| crystal | space group | theory | result |
|---|---|---|---|
| Mg₄Pt₂In₃ | C2/m | r2SCAN | EFG V_zz (Pt) -7.65 ×10²¹ V/m²; EFG asymmetry (Pt) 0.61 |
| TiNbPt₂ | Cmmm | r2SCAN | EFG V_zz (Pt) -10.5 ×10²¹ V/m²; EFG asymmetry (Pt) 0.05 |
| CaAu₂Ga | Pnma | r2SCAN | EFG V_zz (Au) -24.6 ×10²¹ V/m²; EFG asymmetry (Au) 0.49 |
| Sr₈Pd₂N | C2/m | r2SCAN+rVV10 | EFG V_zz (N) -1.07 ×10²¹ V/m²; EFG asymmetry (N) 0.76; abs(C_Q) for N 0.531 MHz; highest N NQR frequency 0.499 MHz |
| CaAuZnSi₂ | I4̄m2 | r2SCAN | EFG V_zz (Si) -0.71 ×10²¹ V/m²; EFG asymmetry (Si) 0.19 |
| VIrPd₂ | Ama2 | r2SCAN | EFG V_zz (Ir) -7.30 ×10²¹ V/m²; EFG asymmetry (Ir) 0.90; abs(C_Q) for Ir 144 MHz; highest Ir NQR frequency 81.1 MHz |
| CsKHgO₂ | I4mm | r2SCAN | EFG V_zz (Hg) -80.8 ×10²¹ V/m²; EFG asymmetry (Hg) 0.00; abs(C_Q) for Hg 756 MHz; highest Hg NQR frequency 378 MHz |
| Ba₂AuZn₃ | Fmmm | r2SCAN | EFG V_zz (Au) 30.0 ×10²¹ V/m²; EFG asymmetry (Au) 0.09; abs(C_Q) for Au 396 MHz; highest Au NQR frequency 198 MHz |
| Ca₂AuGe₃ | Fddd | r2SCAN | EFG V_zz (Au) 27.0 ×10²¹ V/m²; EFG asymmetry (Au) 0.01; abs(C_Q) for Au 357 MHz; highest Au NQR frequency 179 MHz |
| LaPtIn3 | I4mm | r2SCAN | EFG V_zz (Pt) -2.41 ×10²¹ V/m²; EFG asymmetry (Pt) 0.00 |
| Co₂Ir | C2/m | r2SCAN | EFG V_zz (Ir) 4.21 ×10²¹ V/m²; EFG asymmetry (Ir) 0.20; abs(C_Q) for Ir 83.1 MHz; highest Ir NQR frequency 41.8 MHz |
| Pt₄B | I4₁/amd | r2SCAN | EFG V_zz (Pt) 7.05 ×10²¹ V/m²; EFG asymmetry (Pt) 0.86 |
| Cs2Au2Cd3 | C2/m | r2SCAN | EFG V_zz (Au) 27.1 ×10²¹ V/m²; EFG asymmetry (Au) 0.19 |
| LaRuIr₂Al₄ | R3̄m | r2SCAN | EFG V_zz (Ir) -2.46 ×10²¹ V/m²; EFG asymmetry (Ir) 0.00; abs(C_Q) for Ir 48.5 MHz; highest Ir NQR frequency 24.3 MHz |
| Ca₈PtZn₂ | C2/m | r2SCAN | EFG V_zz (Pt) -2.90 ×10²¹ V/m²; EFG asymmetry (Pt) 0.91 |
| ordered Hf₀.₅Zr₀.₅Ir | Cmcm | r2SCAN | EFG V_zz (Hf) -5.25 ×10²¹ V/m²; EFG asymmetry (Hf) 0.30; abs(C_Q) for Hf 428 MHz; highest Hf NQR frequency 90.9 MHz |
| NbPd₁₄Au | P4/mmm | r2SCAN | EFG V_zz (Au) 3.26 ×10²¹ V/m²; EFG asymmetry (Au) 0.00 |
| Y₂Ag₂Au | I4/mmm | r2SCAN | EFG V_zz (Au) -7.12 ×10²¹ V/m²; EFG asymmetry (Au) 0.00 |
| Sc₅Ir₂ | C2/c | r2SCAN | EFG V_zz (Ir) 21.4 ×10²¹ V/m²; EFG asymmetry (Ir) 0.66; abs(C_Q) for Ir 422 MHz; highest Ir NQR frequency 226 MHz |
| Ba₄Ti₂IrO₁₀ | Cmce | r2SCAN | EFG V_zz (Ir) -29.3 ×10²¹ V/m²; EFG asymmetry (Ir) 0.73 |
| Ni₂RuPtAl₄ | R3̄m | r2SCAN | EFG V_zz (Pt) 2.09 ×10²¹ V/m²; EFG asymmetry (Pt) 0.00 |
| YIr3Si2 | P6/mmm | r2SCAN | EFG V_zz (Ir) 13.5 ×10²¹ V/m²; EFG asymmetry (Ir) 0.29; abs(C_Q) for Ir 267 MHz; highest Ir NQR frequency 136 MHz |
| La₁₂RuIr₆ | R3̄ | r2SCAN | EFG V_zz (Ir) -22.2 ×10²¹ V/m²; EFG asymmetry (Ir) 0.71 |
| LaIrAl3 | I4mm | r2SCAN | EFG V_zz (Ir) -0.78 ×10²¹ V/m²; EFG asymmetry (Ir) 0.00 |
| NiPd6In | P4/mmm | r2SCAN | EFG V_zz (Ni) 1.28 ×10²¹ V/m²; EFG asymmetry (Ni) 0.23; abs(C_Q) for Ni 5.00 MHz; highest Ni NQR frequency 2.52 MHz; EFG V_zz (In) 1.15 ×10²¹ V/m²; EFG asymmetry (In) 0.42 |
| Ce₃NiPt₂In₃ | P6̄2m | r2SCAN | EFG V_zz (Pt) 43.2 ×10²¹ V/m²; EFG asymmetry (Pt) 0.00 |
| BaYAuTe₃ | P2₁/m | r2SCAN+rVV10 | EFG V_zz (Au) 3.47 ×10²¹ V/m²; EFG asymmetry (Au) 0.74; abs(C_Q) for Au 46.0 MHz; highest Au NQR frequency 25.0 MHz |
| RbAuNpTe₃ | Cmcm | r2SCAN+rVV10 | EFG V_zz (Au) -5.67 ×10²¹ V/m²; EFG asymmetry (Au) 0.10 |
| YRhPtSi₂ | I4̄m2 | r2SCAN | EFG V_zz (Y) -0.63 ×10²¹ V/m²; EFG V_zz (Pt) -0.65 ×10²¹ V/m²; EFG asymmetry (Pt) 0.00 |
| GdPtSi | I4₁md | r2SCAN | EFG V_zz (Pt) 36.4 ×10²¹ V/m²; EFG asymmetry (Pt) 0.11 |
| Ca₈LaPt₆ | R3̄ | r2SCAN | EFG V_zz (Pt) 14.0 ×10²¹ V/m²; EFG asymmetry (Pt) 0.38 |
| Ca4RhIr | C2/c | r2SCAN | EFG V_zz (Ir) -6.17 ×10²¹ V/m²; EFG asymmetry (Ir) 0.62; abs(C_Q) for Ir 122 MHz; highest Ir NQR frequency 64.7 MHz |